crystal; symmetry; theory; result
Sc3Se5; C2/m; r2SCAN+rVV10; volume per atom 24.0 Å3/atom
monoclinic CrP2N5; P21/c; HSE06+D3; "calculated minimum vertical gap between the valence and conduction bands 2.70 eV; mass per unit volume 3.40 g cm⁻³"
trigonal SnGe2Sb; P-3m1; r2SCAN+rVV10; magnetization M 0.00 μB/atom
trigonal NaLi3Sr2S4; P3m1; r2SCAN+rVV10; bulk modulus B0 45 GPa